Computed values

## Mo5 Nb1 Ti1 [Fmm2], (100) face, 7.9 Å thick
optPBE-vdW results
remark: doubtful: it includes the strain energy of another functional's geometry
surface energy σ: 2.97 J/m²

## L12 TaCo3 [Pm-3m], Y substituting for Ta, 1 in 8
v2-sregTM results
electronic density of states near the Fermi level (within about 0.4 eV): 0.941 states/eV per atom